Computed values

Calculations on a SrRuO₃/t-BaTiO₃ (P4mm)/SrRuO₃ (001) junction with RuO₂-terminated electrodes at zero bias (short circuit) (17 cation planes thick, ending in BaO, cubic perovskite SrRuO3 strained to fit the film, abrupt single-domain model, with Pb in place of all the outermost cations at its top interface, polarized toward the top interface) with r2SCAN+rVV10 (remark: not checked against measurements) yield an out-of-plane polarization ratio P_mid-film/P_bulk of 65 %.
With r2SCAN+rVV10, we obtain for the W(001)/Pca2_1-Hf₀.₅Zr₀.₅O₂(001)/W(001) junction in short circuit (8 cation layers, ordered cation arrangement, mismatch taken up by straining the bcc W, abrupt interfaces, no domain walls, P = 0 taken at cubic fluorite) (remark: not checked against measurements; the electrode is strained by up to 5.2%) an out-of-plane polarization ratio P_mid-film/P_bulk of 105 %.
Calculations on a shorted capacitor of polar (Pca21) Hf0.5Zr0.5O2 (001) between Mo(110) electrodes (8 cation planes thick, ordered alloy, bcc Mo strained to fit the film, abrupt single-domain model, polarization counted from cubic fluorite, with 1 O added for each outermost cation at its top interface, polarized away from the top interface) with r2SCAN+rVV10 (remark: not checked against measurements) yield an out-of-plane polarization ratio P_mid-film/P_bulk of 92 %.
With r2SCAN+rVV10, we obtain for a tetragonal BaTiO₃(001) thin film (space group P4mm) with iron (001) top and bottom electrodes shorted together (17 cation layers, BaO-terminated, bcc Fe strained to match the film, abrupt interfaces, single domain) (remark: not checked against measurements; carriers spilled into the film in r2SCAN+rVV10, so barriers and fields reflect a pinned band edge, not the interface) an out-of-plane polarization ratio P_mid-film/P_bulk of 71 %.